DFT results

Formula & Symmetry & Theory & Result & experiment \\
\hline
tetragonal Sn$_{2}$AuCu$_{2}$Ni & I4mm & GGA-PBEsol & theoretical density 10.63 g/cm3; mean nearest-neighbour distance 2.556 Å; a-axis lattice constant 3.812 Å; lattice parameter c 13.33 Å; Ni-site bond length averaged over the 10 nearest neighbours 2.677 Å & - \\
trigonal BaSiCO & P3m1 & GGA-PBEsol & theoretical density 5.042 g/cm3; mean nearest-neighbour distance 1.974 Å; a-axis lattice constant 3.387 Å; lattice parameter c 6.410 Å; Si-site bond length averaged over the 4 nearest neighbours 1.932 Å & - \\
orthorhombic ZrLi$_{4}$S$_{3}$O & Cmc2$_{1}$ & GGA-PBE & theoretical density 2.405 g/cm3; mean nearest-neighbour distance 2.161 Å; a-axis lattice constant 9.776 Å; cell length b 8.813 Å; lattice parameter c 7.411 Å; average distance from the Zr site to its first coordination shell 1.969 Å & - \\
rhombohedral Sn$_{2}$Li$_{2}$C$_{3}$ & R3m & GGA-PBEsol & theoretical density 4.916 g/cm3; mean nearest-neighbour distance 2.160 Å; a-axis lattice constant 3.492 Å; lattice parameter c 27.57 Å; average distance from the Li site to its first coordination shell 2.204 Å & - \\
CdSnCuO3 & Pmm2 & r²SCAN & theoretical density 5.359 g/cm3; mean nearest-neighbour distance 1.985 Å; a-axis lattice constant 3.916 Å; cell length b 10.90 Å; lattice parameter c 4.975 Å; Cu-site bond length averaged over the 4 nearest neighbours 1.927 Å & - \\
rhombohedral LaFeO3 & R-3c & GGA-PBE & theoretical density 6.564 g/cm3; mean nearest-neighbour distance 2.092 Å; a-axis lattice constant 5.618 Å; lattice parameter c 13.48 Å; Fe-site bond length averaged over the 6 nearest neighbours 2.016 Å & LaFeO3 (orthorhombic perovskite, Pbnm setting, Pnma): density = 6.656 g/cm³ (X-ray density) \\
Mo5Al3 & I4/mcm & GGA-PBE & theoretical density 7.544 g/cm3; mean nearest-neighbour distance 2.573 Å; a-axis lattice constant 9.950 Å; lattice parameter c 4.987 Å; Al-site bond length averaged over the 10 nearest neighbours 2.715 Å & - \\
hexagonal NbTa$_{5}$C$_{6}$ & P-6 & GGA-PBE & theoretical density 12.09 g/cm3; mean nearest-neighbour distance 2.171 Å; a-axis lattice constant 5.302 Å; lattice parameter c 6.036 Å; C-site bond length averaged over the 5 nearest neighbours 2.196 Å & - \\
2H-WSe$_{2}$ & - & rev-vdW-DF2 & theoretical density 9.172 g/cm3; mean nearest-neighbour distance 2.546 Å; a-axis lattice constant 3.303 Å; lattice parameter c 13.10 Å; Se-site bond length averaged over the 3 nearest neighbours 2.546 Å & density = 9.2 g/cm³, a = 3.286 Å (2H) \\
BaSrZrGeO6 & F-43m & r²SCAN & theoretical density 6.250 g/cm3; mean nearest-neighbour distance 2.119 Å; a-axis lattice constant 8.017 Å; Ge-site bond length averaged over the 6 nearest neighbours 1.918 Å & - \\
orthorhombic ordered Zr$_{0.5}$Hf$_{0.5}$O$_{2}$ & Cmmm & GGA-PBEsol & theoretical density 7.368 g/cm3; mean nearest-neighbour distance 2.080 Å; a-axis lattice constant 6.827 Å; cell length b 6.842 Å; lattice parameter c 3.220 Å; Zr-site bond length averaged over the 6 nearest neighbours 2.096 Å & - \\
monoclinic Zr$_{3}$SiO$_{8}$ & P2/m & GGA-PBEsol & theoretical density 5.161 g/cm3; mean nearest-neighbour distance 1.956 Å; a-axis lattice constant 4.673 Å; cell length b 3.141 Å; lattice parameter c 9.424 Å; lattice angle β of the conventional cell 91.49 degrees & - \\
hexagonal NiCoPd$_{2}$ & P-6m2 & GGA-PBEsol & theoretical density 10.76 g/cm3; mean nearest-neighbour distance 2.583 Å; a-axis lattice constant 2.655 Å; Pd-site bond length averaged over the 12 nearest neighbours 2.623 Å & - \\
tetragonal SnCdSe$_{2}$ & P4/nmm & rev-vdW-DF2 & theoretical density 4.900 g/cm3; mean nearest-neighbour distance 2.791 Å; a-axis lattice constant 5.223 Å; lattice parameter c 9.664 Å; Se-site bond length averaged over the 4 nearest neighbours 2.791 Å & - \\
trigonal ordered In$_{0.25}$Ga$_{0.75}$N & P3m1 & r²SCAN & theoretical density 6.340 g/cm3; mean nearest-neighbour distance 1.975 Å; a-axis lattice constant 3.272 Å; lattice parameter c 21.47 Å; N-site bond length averaged over the 4 nearest neighbours 2.009 Å & - \\
monoclinic Bi$_{3}$SbTe$_{6}$ & C2/m & PBE+D3(BJ) & theoretical density 7.599 g/cm3; mean nearest-neighbour distance 3.056 Å; a-axis lattice constant 15.10 Å; cell length b 8.713 Å; lattice parameter c 11.25 Å; lattice angle β of the conventional cell 116.6 degrees & - \\
tetragonal WZrO$_{4}$ & P4/mmm & GGA-PBEsol & theoretical density 9.126 g/cm3; mean nearest-neighbour distance 2.134 Å; a-axis lattice constant 3.552 Å; lattice parameter c 4.891 Å; W-site bond length averaged over the 8 nearest neighbours 2.123 Å & - \\
monoclinic Sc$_{2}$GeSiO$_{7}$ & Cm & GGA-PBE & theoretical density 3.727 g/cm3; mean nearest-neighbour distance 1.762 Å; a-axis lattice constant 6.552 Å; cell length b 8.685 Å; lattice parameter c 4.859 Å; lattice angle β of the conventional cell 102.8 degrees & - \\
HfMo2N3 & Cm & GGA-PBEsol & theoretical density 10.96 g/cm3; mean nearest-neighbour distance 2.166 Å; a-axis lattice constant 12.44 Å; cell length b 2.931 Å; lattice parameter c 7.591 Å; lattice angle β of the conventional cell 115.4 degrees & - \\
orthorhombic RuNi$_{2}$Co & Cmmm & GGA-PBE & theoretical density 9.766 g/cm3; mean nearest-neighbour distance 2.506 Å; a-axis lattice constant 5.071 Å; cell length b 7.424 Å; lattice parameter c 2.506 Å; Ru-site bond length averaged over the 12 nearest neighbours 2.556 Å & - \\
In4Al2NSb5 & P3m1 & r²SCAN & theoretical density 5.240 g/cm3; mean nearest-neighbour distance 2.611 Å; a-axis lattice constant 4.382 Å; lattice parameter c 21.65 Å; N-site bond length averaged over the 4 nearest neighbours 2.449 Å & - \\
orthorhombic ordered CsCl$_{0.25}$Br$_{0.75}$ & Cmmm & GGA-PBE & theoretical density 4.076 g/cm3; mean nearest-neighbour distance 3.737 Å; a-axis lattice constant 8.698 Å; cell length b 17.39 Å; lattice parameter c 4.346 Å; Cs-site bond length averaged over the 14 nearest neighbours 4.015 Å & - \\
orthorhombic HfSi$_{3}$O$_{8}$ & Fmm2 & GGA-PBEsol & theoretical density 2.646 g/cm3; mean nearest-neighbour distance 1.642 Å; a-axis lattice constant 5.462 Å; cell length b 12.96 Å; lattice parameter c 13.86 Å; Hf-site bond length averaged over the 4 nearest neighbours 1.918 Å & - \\
trigonal Ge$_{2}$Sc$_{2}$Te$_{5}$ & P-3m1 & rev-vdW-DF2 & theoretical density 5.645 g/cm3; mean nearest-neighbour distance 2.917 Å; a-axis lattice constant 4.170 Å; lattice parameter c 17.06 Å; Sc-site bond length averaged over the 6 nearest neighbours 2.954 Å & - \\